Task: estimate the DFT (r2SCAN) result for Mg8GeSi3O16 (Cm).
Answer: magnetization M 0.00 Bohr magnetons per atom

Q: What does DFT (r2SCAN) give for tetragonal Mn₂ZnAl (#139) (remark: the magnetic order is undecided)?
A: The magnetization M is 1.54 Bohr magnetons per atom.

Task: estimate the DFT (r2SCAN) result for orthorhombic germanium dioxide (#62).
Answer: magnetization M 0.00 Bohr magnetons per atom

Task: estimate the DFT (r2SCAN) result for orthorhombic Mn₆IrAl (#38).
Answer: magnetization M 0.94 Bohr magnetons per atom

Task: estimate the DFT (r2SCAN) result for CrFe4SiB2 (I4/mcm).
Answer: magnetization M 1.19 Bohr magnetons per atom

Task: estimate the DFT (PBEsol) result for tetragonal Mn₄AgAl₃ (#123).
Answer: magnetization M 0.00 Bohr magnetons per atom

Q: What does DFT (r2SCAN) give for orthorhombic Zr₃BN₅ (#62)?
A: The magnetization M is 0.00 Bohr magnetons per atom.

Q: What does r2SCAN+rVV10 give for monoclinic K₂Pt₃HfTe₂S₄ (#12)?
A: The magnetization M is 0.00 Bohr magnetons per atom.

Q: What does DFT (r2SCAN) give for trigonal VCo₃Zn₂ (#164)?
A: The magnetization M is 0.00 Bohr magnetons per atom.

Q: What does DFT (r2SCAN) give for triclinic GaRuNbO₆ (#2)?
A: The magnetization M is 0.00 Bohr magnetons per atom.

Q: What does r2SCAN+U give for monoclinic Fe₃TiO₆ (#8)?
A: The magnetization M is 0.40 Bohr magnetons per atom.

Q: What does DFT (r2SCAN) give for BaLa5Ir3 (P21/m) (remark: the magnetic order is undecided)?
A: The magnetization M is 0.00 Bohr magnetons per atom.